{"formula": "BeO", "sg": "R3m", "case": "Cl on O's site", "xc": "the study of a defect in HSE06 (with r²SCAN's lattice and size correction)", "ionisation energy of the Cl donor (E_CBM − ED) from HSE06 [eV]": 1.60, "defect acceptor ionization energy EA − EV calculated with HSE06 [eV]": 7.76, "deepest defect energy level above the VBM or below the CBM, whichever is closer (DFT-HSE06) [eV]": 1.60}
{"formula": "ordered Mg₀.₅Cd₀.₅S", "sg": "I4̄2d, No. 122", "case": "point defect Cl_S", "xc": "the study of a defect in HSE06 (with r²SCAN's lattice and size correction)", "ionisation energy of the Cl donor (E_CBM − ED) from HSE06 [eV]": 0.34, "defect acceptor ionization energy EA − EV calculated with HSE06 [eV]": 2.91, "deepest defect energy level above the VBM or below the CBM, whichever is closer (DFT-HSE06) [eV]": 0.34}